Crystal & Symmetry & Method & Formation energy from the elements [eV per atom] \\
\hline
Y2Sc3AlN6 & Cm & PET-OMAD-S (machine-learned potential) & -1.8 \\
orthorhombic O$_8$V$_3$W & No. 65 & GGA-PBEsol & -2.4 \\